We ran r2SCAN on triclinic Cs2Li2SiO4 (space group P-1, triclinic) and found that its vibrational free energy (50 K) is 67 meV/atom, its vibrational free energy (100 K) is 64 meV/atom, its vibrational free energy (200 K) is 50 meV/atom, its vibrational free energy (298 K) is 30 meV/atom, its vibrational free energy (600 K) is -70 meV/atom and its vibrational free energy (1000 K) is -256 meV/atom.
When hexagonal W3Se2S4 (space group P-6m2, hexagonal) is calculated with r2SCAN and r2SCAN+rVV10 (remark: signs depend on the cell's orientation), the ions' part of the Pockels coefficient (r22) is 0.00 pm/V.